Relaxed structures from a DFT study of As on In's site near the interface of HfO2 on In-terminated InAs(001)

They can include metastable forms and reference structures, such as a clean host or a free molecule. Learned potentials proposed many of the starting structures, and made any amorphous part.

A periodic cell (As81H4Hf84In95O190, charge +1, net moment 1 μB), relaxed in HSE06:
454
Lattice="12.2171 12.2171 0 -12.2171 12.2171 0 -0.5656 0.4822 28.2393" pbc="T T T"
O 0.881 12.948 0.026
O -11.364 12.962 0.038
In -0.279 2.744 0.197
In -0.189 14.988 0.24
In -6.333 15.528 0.214
In 5.895 15.491 0.207
In -3.63 6.865 0.418
In -3.612 19.109 0.412
In -2.902 11.886 0.465
In 9.293 11.875 0.451
In -9.357 12.363 0.703
In 2.868 12.361 0.711
In 2.668 6.623 0.819
In 2.725 18.747 0.771
As -1.568 20.178 1.622
As -4.877 4.911 1.726
As -1.548 7.884 1.683
As 1.197 16.847 1.736
As -4.853 17.133 1.726
As 1.12 4.693 1.787
As -4.843 10.778 1.796
As 7.357 10.788 1.798
As -7.708 8.024 1.865
As 4.524 8.043 1.875
As -1.841 13.835 1.855
As 10.373 13.805 1.871
As -7.663 13.92 1.924
As 4.565 13.911 1.931
As 1.333 22.933 2.019
As 1.323 10.736 2.055
In 8.851 15.514 3.218
In -0.327 18.448 3.219
In 2.889 3.244 3.29
As -0.291 6.227 3.259
In -3.215 9.261 3.293
In 9.02 9.28 3.261
In -3.365 15.513 3.27
In 2.885 15.458 3.263
In 5.89 6.346 3.377
In -6.251 12.334 3.426
In 5.98 12.346 3.433
In 12.014 12.329 3.377
In -0.225 12.374 3.388
In 5.859 18.557 3.38
In 2.912 9.303 3.507
In 2.891 21.498 3.507
As 1.361 1.693 4.815
As -1.717 4.758 4.754
As 1.352 13.931 4.827
As -1.781 16.946 4.829
As 1.27 19.9 4.834
As 4.352 4.787 4.855
As 1.271 7.682 4.852
As -4.761 7.815 4.87
As 7.483 7.823 4.863
As -1.783 10.845 4.869
As 10.445 10.836 4.875
As -4.768 13.938 4.885
As 7.473 13.963 4.888
As 4.332 16.998 4.858
As -7.792 10.85 4.965
As 4.433 10.866 4.984
In -0.139 3.22 6.338
In -0.193 15.441 6.345
In -0.204 21.5 6.343
In 2.829 6.23 6.44
In -3.242 6.295 6.364
In -0.233 9.31 6.356
In 5.977 9.321 6.442
In -9.362 12.398 6.398
In -3.262 12.387 6.415
In 2.845 12.419 6.397
In 8.971 12.388 6.406
In -6.336 15.454 6.375
In 5.878 15.466 6.366
In -3.266 18.479 6.386
In 2.799 18.468 6.422
In -6.263 9.322 6.453
As -1.68 1.703 7.87
As -4.791 4.775 7.875
As -1.719 7.781 7.913
As 4.385 7.792 7.903
As 1.357 10.802 7.868
As -7.871 13.948 7.921
As -1.689 13.897 7.891
As 4.352 13.956 7.92
As -4.823 16.988 7.906
As -1.725 19.995 7.903
As 4.376 19.996 7.905
As 1.352 23.018 7.87
As 1.28 4.756 7.967
As -4.74 10.841 7.981
As 7.487 10.85 7.977
As 1.27 16.968 7.956
In -3.222 3.252 9.344
In -3.23 15.464 9.349
In -0.189 12.307 9.386
In -6.35 12.381 9.405
In 5.871 12.384 9.398
In 5.892 18.499 9.45
In -0.184 24.533 9.376
In 2.83 3.239 9.478
In -0.217 6.317 9.512
In 5.878 6.283 9.469
In -3.221 9.266 9.5
In 2.88 9.306 9.451
In 2.824 15.466 9.467
In -0.224 18.531 9.498
In -3.211 21.482 9.492
In 2.876 21.52 9.45
As -4.766 13.934 10.814
As 7.457 13.938 10.806
As -10.943 13.88 10.913
As 1.277 13.879 10.908
As -1.808 4.798 10.966
As 4.302 4.829 11.013
As -4.802 7.767 11.031
As 1.336 7.84 11.041
As -1.568 10.703 10.979
As -7.797 10.808 10.964
As 4.425 10.813 10.962
As -1.811 17.014 10.964
As 4.312 17.047 10.999
As -4.801 19.991 11.029
As 1.329 20.054 11.036
As -1.567 22.93 10.971
In -3.262 12.272 12.184
In 8.956 12.273 12.181
In -6.231 15.519 12.322
In 5.988 15.52 12.316
In -0.286 3.202 12.385
In -9.393 12.343 12.38
In 2.825 12.347 12.378
In -0.287 15.418 12.378
In -3.293 6.278 12.615
In 2.793 6.343 12.644
In -6.268 9.332 12.591
In 5.952 9.335 12.591
In -3.294 18.496 12.611
In 2.796 18.56 12.631
In -0.023 9.347 12.762
In -0.022 21.566 12.755
As -7.73 13.889 13.667
As -1.985 13.91 13.731
As 4.492 13.889 13.664
As 10.232 13.911 13.732
As -4.513 10.808 13.916
As 7.708 10.809 13.915
As 1.243 4.606 14.014
As 1.246 16.823 14.005
As -4.875 16.905 14.127
As 7.343 16.902 14.126
As -1.642 7.665 14.175
As -7.921 7.951 14.178
As 4.298 7.953 14.18
As -10.712 11.044 14.232
As 1.507 11.044 14.231
As -1.642 19.884 14.171
In -6.228 12.361 15.123
In 5.991 12.359 15.121
In -9.133 15.389 15.227
In 3.084 15.388 15.221
In -0.395 0.426 15.305
In -0.395 12.641 15.303
In -0.69 5.55 15.517
In -3.681 14.949 15.494
In 8.537 14.947 15.496
In -0.688 17.767 15.511
In -6.625 18.303 15.49
In 5.593 18.301 15.486
In -2.827 9.482 15.664
In -2.821 21.696 15.668
In -8.983 9.723 15.948
In 3.234 9.723 15.948
O -1.152 10.8 16.034
O -1.151 23.02 16.037
O -2.123 4.137 16.116
O 3.919 4.902 16.064
O -2.121 16.354 16.112
O 3.919 17.119 16.059
O -7.075 10.824 16.225
O 5.143 10.822 16.224
O -5.538 13.913 16.436
O 6.682 13.911 16.435
O -9.514 13.948 16.598
O 2.698 13.947 16.591
O -0.155 1.973 16.794
O -0.159 14.188 16.792
H -3.987 9.312 16.923
H 8.229 9.316 16.921
O -2.811 13.941 17.187
O 9.41 13.938 17.189
O 1.576 9.273 17.308
O 1.576 21.491 17.308
O 5.627 6.331 17.638
O -1.3 8.349 17.591
O 5.627 18.548 17.634
O -1.303 20.57 17.589
O -0.428 5.375 17.689
O -3.776 6.541 17.659
Hf -0.274 10.108 17.731
O -0.429 17.594 17.684
O -3.776 18.758 17.658
Hf -0.272 22.329 17.733
Hf -1.505 3.229 17.823
O -8.088 9.062 17.808
O 4.13 9.06 17.808
Hf -1.507 15.448 17.821
Hf -10.765 13.91 18.029
Hf 1.451 13.911 18.023
Hf 3.872 5.299 18.073
Hf 3.871 17.516 18.067
Hf -6.539 10.372 18.18
Hf 5.68 10.369 18.178
O -11.423 11.945 18.304
O 0.792 11.946 18.302
Hf -6.372 14.04 18.273
Hf 5.845 14.039 18.271
O -7.515 15.588 18.317
O 4.701 15.586 18.311
Hf -1.975 6.723 18.505
O -4.681 11.4 18.519
O 7.537 11.4 18.522
O -7.302 12.296 18.498
O 4.916 12.294 18.494
Hf -1.974 18.942 18.502
O 2.285 3.93 18.558
O -2.098 10.901 18.606
O 10.119 10.902 18.609
O 2.284 16.146 18.55
O 2.296 6.547 18.691
O 2.298 18.765 18.689
Hf -3.138 12.719 18.795
Hf 9.08 12.718 18.797
Hf -5.133 6.815 18.989
O -5.303 8.891 18.985
O 6.916 8.89 18.983
Hf -5.131 19.031 18.991
O -2.47 4.589 19.143
Hf 2.579 8.686 19.081
O -2.471 16.806 19.142
Hf 2.579 20.904 19.081
O 0.112 3.093 19.199
O 0.11 15.312 19.196
O -4.66 14.25 19.265
O 7.558 14.251 19.263
Hf 0.776 5.166 19.438
Hf 0.774 17.384 19.434
O -2.184 2.124 19.643
O -2.185 14.342 19.641
O 0.466 9.618 19.673
Hf -3.578 9.969 19.718
Hf 8.639 9.968 19.719
O -9.608 13.527 19.677
O 2.609 13.527 19.671
O 0.468 21.835 19.673
O -9.313 10.599 19.761
O 2.902 10.598 19.758
O -3.198 7.786 19.864
O -3.198 20.002 19.863
O 4.356 5.136 20.05
O -0.464 6.857 19.98
O 4.357 17.352 20.043
O -0.462 19.075 19.977
O -4.974 5.087 20.083
O -4.976 17.303 20.084
O -7.886 7.931 20.192
O 4.328 7.929 20.196
O -6.874 10.468 20.243
O 5.34 10.463 20.24
Hf -8.732 15.448 20.227
Hf 3.483 15.447 20.22
Hf -3.75 15.725 20.316
Hf 8.47 15.723 20.316
Hf -10.998 11.498 20.399
Hf 1.217 11.5 20.393
O -7.162 14.117 20.427
O 5.055 14.116 20.42
Hf -7.979 12.138 20.46
Hf 4.236 12.135 20.454
O -0.485 12.529 20.59
O 11.735 12.53 20.589
O -3.212 11.851 20.728
O 9.004 11.851 20.733
O 2.14 4.911 20.992
O 2.14 17.127 20.984
Hf -0.681 2.381 21.105
O 1.83 7.861 21.107
Hf -0.685 14.597 21.103
O 1.832 20.078 21.103
O -2 9.539 21.237
O -2.001 21.756 21.237
Hf -0.065 8.42 21.262
Hf -0.064 20.637 21.263
O -0.292 4.538 21.396
Hf 3.456 6.52 21.42
O -0.295 16.755 21.395
Hf 3.457 18.737 21.411
O -5.343 7.317 21.47
Hf -6.608 8.916 21.501
Hf 5.607 8.916 21.503
O -5.345 19.534 21.473
O -4.549 9.774 21.699
O 7.666 9.774 21.696
O 1.216 2.529 21.845
O -9.577 12.18 21.822
O 2.639 12.18 21.815
O 1.215 14.745 21.836
O -6.422 12.356 21.918
O 5.795 12.353 21.909
O -2.497 3.246 21.984
Hf -3.348 7.968 22.013
O -5.251 15.516 22.029
O -2.5 15.462 21.984
O 6.968 15.516 22.022
Hf -3.349 20.182 22.011
O -3.343 5.869 22.053
Hf -1.655 11.516 22.082
Hf 10.566 11.515 22.082
O -3.345 18.083 22.052
O 0.388 10.451 22.171
O 0.39 22.667 22.169
Hf -5.32 5.317 22.314
O -8.491 15.128 22.274
O 3.727 15.127 22.265
Hf -5.32 17.533 22.326
O -7.223 17.843 22.522
O 4.994 17.84 22.515
Hf -6.709 14.188 22.602
Hf 5.509 14.187 22.59
O -1.052 1.174 22.707
O -1.365 7.46 22.656
O -1.055 13.392 22.707
O -1.366 19.675 22.653
Hf -1.661 5.103 22.806
O -7.994 8.064 22.784
O 4.215 8.068 22.787
Hf -1.664 17.316 22.809
Hf 1.415 4.467 22.881
Hf 1.41 16.686 22.874
O -6.636 10.108 23.239
O 5.579 10.108 23.239
Hf -5.077 11.415 23.174
Hf 7.141 11.413 23.165
Hf -9.895 13.676 23.221
Hf 2.324 13.68 23.211
O 2.726 5.888 23.316
O 2.721 18.11 23.303
O -3.194 12.254 23.407
O 9.025 12.254 23.414
O 0.078 5.635 23.827
O 0.075 17.847 23.826
O -3.617 8.069 23.979
Hf -2.397 14.164 23.981
Hf 9.825 14.167 23.978
O -3.619 20.287 23.974
O -1.14 3.521 24.13
O -1.384 10.627 24.057
O -8.137 13.281 24.105
O -5.518 13.289 24.097
O 4.082 13.278 24.093
O 6.698 13.291 24.084
O -1.148 15.736 24.134
O -1.379 22.849 24.052
O 1.88 3.166 24.328
O -5.344 5.351 24.336
O 1.021 12.648 24.344
O 1.877 15.384 24.317
O -5.354 17.566 24.345
Hf 4.517 6.154 24.433
Hf 0.717 10.603 24.363
O -11.196 12.648 24.357
Hf 4.509 18.383 24.42
Hf 0.717 22.819 24.376
Hf -7.958 9.261 24.564
Hf 4.257 9.258 24.563
O -2.388 5.747 24.686
O 0.379 8.6 24.714
O -9.477 10.588 24.721
O 2.735 10.581 24.712
O -2.393 17.965 24.683
O 0.376 20.816 24.706
Hf -1.63 7.839 24.803
Hf -1.633 20.056 24.799
O -3.837 15.24 24.91
O 8.381 15.243 24.899
O -4.465 10.542 24.977
O 7.746 10.543 24.969
O -6.463 7.824 25.069
O 5.753 7.824 25.064
O 3.189 7.652 25.293
O 3.182 19.877 25.266
O -8.086 16.771 25.435
O 4.13 16.775 25.409
O -1.591 13.163 25.524
O 10.628 13.174 25.526
Hf -0.631 4.823 25.706
Hf -4.739 8.583 25.727
Hf 7.476 8.585 25.723
Hf -2.61 11.199 25.67
Hf 9.602 11.207 25.656
Hf -0.64 17.041 25.712
Hf -3.979 4.882 25.862
Hf -3.97 17.096 25.881
O -2.53 9.13 26.044
Hf -8.312 12.25 26.003
Hf 3.903 12.259 25.99
Hf -5.212 14.037 25.969
Hf 7 14.041 25.952
O -2.529 21.355 26.039
Hf 1.34 7.385 26.115
O -7.184 10.435 26.069
O 5.028 10.444 26.06
Hf 1.338 19.603 26.108
O 1.371 5.354 26.174
O -0.686 6.827 26.247
O 1.367 17.572 26.178
O -0.69 19.047 26.241
Hf 2.533 3.683 26.294
O 0.227 11.14 26.316
Hf -11.884 13.227 26.292
Hf 0.343 13.254 26.271
Hf 2.539 15.908 26.28
O 0.221 23.341 26.326
O -9.798 13.664 26.52
O 2.427 13.677 26.492
O 0.264 3.146 26.59
O -4.131 6.754 26.629
O 0.262 15.359 26.577
O -4.134 18.977 26.626
O -3.987 12.705 26.674
O 8.218 12.715 26.66
O -6.934 13.461 26.687
O 5.28 13.468 26.684
O -2.18 4.337 26.969
O -5.324 15.86 26.977
O 6.897 15.861 26.968
O -2.184 16.567 26.971
H 2.874 18.934 27.427
H 2.802 6.679 27.496
O -5.29 8.897 27.676
O 6.91 8.906 27.664
O -2.132 11.134 27.702
O 10.083 11.173 27.673
O 0.978 8.487 27.756
O 0.988 20.672 27.759
O -8.704 11.504 27.873
O 3.495 11.503 27.859
O -8.858 16.295 28.001
O 3.387 16.285 27.976
In -7.039 10.113 28.224
In -0.325 10.119 28.169
In 5.18 10.131 28.211
In -0.4 22.253 28.187

A periodic cell (As81H4Hf84In95O190), relaxed in HSE06:
454
Lattice="12.2171 12.2171 0 -12.2171 12.2171 0 -0.5656 0.4822 28.2393" pbc="T T T"
O -11.199 12.831 0.041
O 0.881 12.953 0.013
In -0.18 14.979 0.239
In 5.896 15.504 0.232
In -6.249 15.48 0.256
In 0.132 2.544 0.43
In -3.589 6.899 0.417
In 9.281 11.858 0.44
In -3.605 19.093 0.412
In -2.907 11.874 0.493
In 3.188 5.7 0.611
In 2.857 12.345 0.716
In -9.306 12.203 0.845
In 2.728 18.748 0.771
As -1.564 20.17 1.624
As -4.838 4.916 1.719
As -1.573 7.952 1.736
As 1.207 16.841 1.737
As 1.259 4.465 1.822
As 4.468 7.754 1.757
As 7.335 10.748 1.771
As -4.851 10.768 1.808
As 10.402 13.786 1.827
As -4.805 17.11 1.769
As -7.697 8.018 1.867
As -1.812 13.813 1.87
As -7.619 13.873 1.917
As 4.567 13.894 1.928
As 1.327 10.702 2.037
As 1.29 22.85 2.102
In -3.299 3.311 3.21
As -0.256 6.285 3.245
In -0.318 18.438 3.22
In -3.227 9.275 3.317
In 9.008 9.271 3.254
In 2.895 15.443 3.263
In -3.322 15.484 3.296
In 2.935 3.129 3.353
In -6.331 6.328 3.375
In 5.931 6.347 3.412
In 2.878 9.114 3.369
In -6.201 12.323 3.443
In -0.197 12.336 3.396
In 5.98 12.31 3.422
In 11.97 12.311 3.413
In 2.918 21.453 3.555
As -1.71 4.82 4.762
As 1.37 13.91 4.829
As 7.491 13.949 4.848
As -1.752 16.933 4.849
As 1.348 1.644 4.863
As 4.36 4.771 4.867
As 1.202 7.705 4.882
As -4.767 7.816 4.888
As 7.515 7.813 4.894
As 4.399 10.753 4.872
As 10.429 10.802 4.901
As -1.784 10.853 4.893
As -4.759 13.944 4.917
As 4.349 16.986 4.853
As 1.279 19.866 4.862
As -7.784 10.857 4.975
In -0.158 3.248 6.321
In 2.879 12.347 6.339
In 5.9 15.44 6.346
In 2.796 6.232 6.412
In -3.252 6.287 6.379
In -0.228 9.34 6.396
In 5.958 9.317 6.42
In -9.369 12.369 6.435
In -3.253 12.389 6.439
In 8.958 12.385 6.405
In -0.167 15.418 6.356
In -6.34 15.46 6.398
In 2.819 18.438 6.437
In -3.245 18.459 6.406
In -0.199 21.479 6.356
In -6.263 9.321 6.466
As -1.68 1.7 7.858
As -1.724 7.781 7.922
As 4.375 7.778 7.887
As 1.374 10.819 7.891
As -7.87 13.936 7.935
As -1.678 13.897 7.911
As 4.361 13.916 7.88
As -4.814 16.981 7.925
As 7.417 16.978 7.882
As -1.714 19.979 7.924
As 4.378 19.989 7.917
As 1.347 22.991 7.896
As 1.278 4.751 7.968
As -4.736 10.837 7.996
As 7.475 10.836 7.967
As 1.285 16.949 7.972
In -3.222 3.241 9.34
In 2.887 9.295 9.449
In -0.173 12.313 9.404
In -6.347 12.374 9.416
In 5.874 12.375 9.392
In -3.222 15.459 9.366
In -0.194 24.533 9.372
In 2.825 3.235 9.477
In -0.219 6.313 9.509
In 5.871 6.286 9.463
In -3.219 9.257 9.513
In 2.847 15.43 9.451
In -0.209 18.516 9.511
In 5.893 18.486 9.457
In -3.217 21.477 9.487
In 2.879 21.502 9.469
As -4.763 13.927 10.824
As 7.457 13.929 10.806
As -10.948 13.874 10.913
As 1.292 13.88 10.924
As -1.81 4.792 10.964
As 4.301 4.826 11.011
As -4.805 7.76 11.04
As 1.337 7.835 11.042
As -1.563 10.701 10.985
As -7.796 10.802 10.975
As 4.43 10.805 10.963
As -1.804 17.011 10.978
As 4.312 17.029 10.997
As -4.805 19.988 11.03
As -1.573 22.926 10.97
As 1.332 20.042 11.055
In -3.26 12.262 12.192
In 8.955 12.269 12.186
In -6.234 15.516 12.321
In 5.995 15.514 12.318
In -0.289 3.198 12.383
In -9.396 12.341 12.382
In 2.837 12.338 12.383
In -0.276 15.417 12.387
In -3.291 6.27 12.615
In 2.793 6.337 12.643
In -6.265 9.329 12.6
In 5.957 9.335 12.594
In -3.294 18.498 12.612
In 2.804 18.546 12.637
In -0.018 9.343 12.763
In -0.028 21.567 12.756
As -7.729 13.883 13.668
As -1.979 13.908 13.729
As 4.499 13.885 13.669
As 10.229 13.911 13.737
As -4.505 10.797 13.927
As 7.712 10.806 13.923
As 1.245 4.598 14.014
As 1.251 16.822 14.017
As -4.877 16.905 14.125
As 7.346 16.897 14.13
As -1.637 7.656 14.173
As -7.922 7.949 14.183
As 4.299 7.95 14.178
As -10.718 11.045 14.236
As 1.512 11.04 14.233
As -1.646 19.889 14.175
In -6.221 12.357 15.121
In 5.998 12.359 15.128
In -9.132 15.382 15.229
In 3.091 15.386 15.225
In -0.396 0.433 15.313
In -0.391 12.638 15.301
In -0.688 5.54 15.518
In 8.537 14.944 15.506
In -3.676 14.954 15.486
In -0.685 17.775 15.511
In -6.624 18.303 15.488
In 5.597 18.302 15.486
In -2.812 9.461 15.68
In -2.818 21.698 15.682
In -8.987 9.727 15.949
In 3.238 9.721 15.947
O -1.141 10.791 16.023
O -1.154 23.031 16.048
O -2.125 4.134 16.125
O 3.918 4.902 16.059
O -2.117 16.361 16.106
O 3.923 17.12 16.056
O -7.08 10.828 16.225
O 5.148 10.821 16.225
O -5.539 13.913 16.433
O 6.689 13.912 16.442
O -9.512 13.947 16.607
O 2.697 13.942 16.588
O -0.15 1.983 16.801
O -0.16 14.187 16.789
H -3.988 9.308 16.925
H 8.224 9.325 16.929
O 9.415 13.936 17.199
O -2.81 13.95 17.176
O 1.578 9.264 17.303
O 1.57 21.504 17.314
O 5.626 6.332 17.635
O -1.302 8.347 17.576
O 5.625 18.555 17.631
O -1.309 20.582 17.591
O -0.425 5.369 17.688
O -3.775 6.539 17.651
Hf -0.268 10.107 17.725
O -0.43 17.605 17.682
O -3.778 18.764 17.658
Hf -0.274 22.34 17.744
Hf -1.504 3.232 17.834
O -8.095 9.072 17.81
O 4.131 9.061 17.806
Hf -1.505 15.453 17.815
Hf -10.763 13.921 18.039
Hf 1.449 13.906 18.02
Hf 3.869 5.301 18.066
Hf 3.867 17.523 18.065
Hf -6.542 10.378 18.18
Hf 5.68 10.371 18.181
O 0.797 11.94 18.29
O -11.427 11.958 18.32
Hf -6.371 14.041 18.27
Hf 5.846 14.046 18.278
O -7.513 15.591 18.314
O 4.698 15.589 18.305
Hf -1.973 6.722 18.5
O -4.683 11.404 18.499
O 7.536 11.402 18.532
O -7.309 12.302 18.501
O 4.92 12.298 18.492
O 2.283 16.156 18.546
Hf -1.975 18.949 18.502
O 2.286 3.929 18.555
O -2.098 10.898 18.582
O 10.118 10.909 18.624
O 2.298 6.545 18.693
O 2.296 18.776 18.688
Hf -3.137 12.72 18.779
Hf 9.077 12.725 18.811
Hf -5.13 6.817 18.984
O -5.308 8.895 18.981
O 6.913 8.891 18.99
Hf -5.133 19.032 18.992
O -2.466 4.595 19.147
Hf 2.577 8.687 19.08
O -2.469 16.811 19.137
Hf 2.576 20.914 19.088
O 0.111 3.099 19.217
O 0.113 15.317 19.186
O -4.656 14.253 19.256
O 7.559 14.258 19.27
Hf 0.773 5.169 19.446
Hf 0.775 17.39 19.431
O -2.183 14.345 19.63
O -2.186 2.131 19.653
O 0.469 9.613 19.666
Hf -3.576 9.969 19.705
Hf 8.636 9.972 19.729
O 2.901 10.602 19.749
O -9.61 13.543 19.691
O 2.612 13.532 19.663
O 0.464 21.844 19.68
O -9.317 10.61 19.774
O -3.199 7.787 19.851
O -3.2 20.006 19.865
O 4.359 5.142 20.043
O -0.46 6.862 19.971
O 4.353 17.357 20.033
O -0.464 19.084 19.976
O -4.98 5.086 20.066
O -4.976 17.302 20.078
O -7.893 7.944 20.191
O 4.326 7.931 20.188
O -6.875 10.477 20.242
O 5.335 10.465 20.239
Hf -8.721 15.455 20.224
Hf 3.479 15.452 20.22
Hf -3.746 15.727 20.31
Hf 8.468 15.735 20.324
Hf -11.003 11.507 20.414
Hf 1.216 11.494 20.394
O -7.153 14.123 20.425
O 5.053 14.121 20.417
Hf -7.979 12.146 20.466
Hf 4.235 12.14 20.452
O -0.477 12.539 20.567
O 11.733 12.539 20.611
O -3.205 11.849 20.692
O 9 11.855 20.749
O 2.14 4.897 20.992
O 2.14 17.136 20.98
Hf -0.695 2.388 21.125
O 1.829 7.859 21.101
Hf -0.673 14.604 21.092
O 1.828 20.09 21.107
O -1.997 9.539 21.223
O -2.005 21.759 21.244
Hf -0.069 8.422 21.266
Hf -0.068 20.643 21.266
O -0.295 4.553 21.414
Hf 3.453 6.519 21.409
O -0.29 16.762 21.385
Hf 3.455 18.745 21.409
O -5.342 7.319 21.456
Hf -6.601 8.923 21.498
Hf 5.605 8.916 21.5
O -5.348 19.531 21.471
O -4.544 9.779 21.684
O 7.66 9.771 21.699
O -9.578 12.197 21.834
O 2.637 12.181 21.808
O 1.229 14.755 21.821
O 1.19 2.533 21.893
O -6.421 12.36 21.921
O 5.795 12.356 21.902
O -2.499 3.256 21.992
O -3.349 5.863 22.041
Hf -3.348 7.966 22.003
O -5.243 15.515 22.028
O -2.492 15.466 21.974
O 6.965 15.52 22.019
O -3.344 18.082 22.048
Hf -3.353 20.18 22.015
Hf -1.659 11.53 22.061
Hf 10.558 11.517 22.1
O 0.386 10.454 22.156
O 0.39 22.671 22.173
Hf -5.327 5.322 22.316
O -8.491 15.118 22.271
O 3.73 15.132 22.265
Hf -5.321 17.533 22.328
O -7.23 17.833 22.521
O 4.985 17.839 22.486
O -1.37 7.445 22.64
Hf -6.701 14.189 22.605
Hf 5.508 14.188 22.591
O -1.086 1.18 22.72
O -1.032 13.399 22.694
O -1.368 19.675 22.652
Hf -1.675 5.101 22.833
O -7.981 8.064 22.785
O 4.22 8.054 22.775
Hf -1.655 17.326 22.802
Hf 1.389 4.483 22.891
Hf 1.422 16.693 22.874
O -6.625 10.107 23.235
O 5.561 10.11 23.234
Hf -5.068 11.421 23.182
Hf 7.128 11.411 23.175
Hf -9.883 13.692 23.232
Hf 2.324 13.679 23.21
O 2.71 5.896 23.298
O -3.209 12.304 23.323
O 2.73 18.113 23.301
O 9.02 12.233 23.449
O 0.083 17.855 23.82
O 0.065 5.618 23.877
Hf -2.399 14.176 23.944
O -3.626 8.087 23.963
O -1.406 10.67 24.021
Hf 9.815 14.164 24.022
O -3.624 20.284 23.975
O -8.12 13.289 24.102
O -5.52 13.285 24.109
O 4.078 13.275 24.09
O 6.689 13.282 24.083
O -1.147 15.749 24.122
O -1.376 22.83 24.059
O -1.164 3.516 24.167
O -5.42 5.391 24.323
O 1.017 12.653 24.336
O 1.875 15.383 24.314
O -5.333 17.559 24.337
O 1.886 3.202 24.355
Hf 4.483 6.18 24.415
Hf 0.684 10.603 24.363
O -11.193 12.65 24.351
Hf 4.551 18.38 24.41
Hf 0.73 22.806 24.374
Hf -7.948 9.267 24.564
Hf 4.225 9.262 24.558
O -2.42 5.763 24.665
O 0.339 8.599 24.669
O -9.47 10.594 24.713
O 2.712 10.593 24.717
O -2.386 17.973 24.679
O 0.387 20.81 24.695
Hf -1.643 7.82 24.798
Hf -1.632 20.062 24.801
O -3.833 15.235 24.906
O 8.337 15.255 24.874
O 7.725 10.53 24.977
O -4.43 10.575 24.973
O -6.456 7.849 25.079
O 5.731 7.816 25.059
O 3.146 7.663 25.227
O 3.197 19.88 25.266
O -8.106 16.779 25.419
O 4.124 16.781 25.401
O 10.648 13.15 25.535
O -1.608 13.192 25.505
Hf 9.592 11.198 25.649
Hf -4.728 8.609 25.724
Hf 7.456 8.574 25.724
Hf -2.567 11.214 25.701
Hf -0.634 17.045 25.706
Hf -0.698 4.798 25.781
Hf -3.99 4.889 25.891
Hf -3.957 17.097 25.873
O -2.519 9.137 26.034
Hf 3.891 12.238 26.003
Hf -8.292 12.284 26.003
Hf -5.186 14.031 25.973
Hf 6.985 14.042 25.954
O -2.54 21.349 26.041
Hf 1.289 7.422 26.14
O 5 10.404 26.074
O -7.167 10.462 26.058
Hf 1.356 19.599 26.1
O 1.374 17.572 26.173
O -0.682 19.052 26.237
Hf 2.54 3.701 26.278
O 1.338 5.327 26.312
O -0.717 6.818 26.253
O 0.114 11.168 26.27
Hf -11.846 13.213 26.268
Hf 0.333 13.262 26.254
Hf 2.547 15.907 26.276
O 0.25 23.326 26.322
O -9.758 13.733 26.455
O 2.423 13.667 26.486
O 0.215 3.085 26.62
O -4.142 6.785 26.624
O 8.223 12.718 26.644
O 0.263 15.365 26.57
O -4.138 18.967 26.625
O -3.976 12.705 26.696
O 5.276 13.44 26.679
O -6.921 13.488 26.708
O -2.298 4.396 26.912
O -5.303 15.854 26.981
O 6.864 15.856 26.967
O -2.177 16.569 26.965
H 2.897 6.992 27.333
H 2.883 18.934 27.428
O 0.946 8.603 27.607
O -5.278 8.926 27.673
O 6.902 8.876 27.666
O -2.144 11.133 27.723
O 10.095 11.171 27.666
O 1 20.672 27.751
O -8.705 11.491 27.855
O 3.489 11.486 27.869
O 3.391 16.282 27.975
O -8.764 16.534 28.019
In 5.113 10.027 28.23
In -7.022 10.109 28.212
In -0.357 10.076 28.173
In -0.388 22.252 28.18
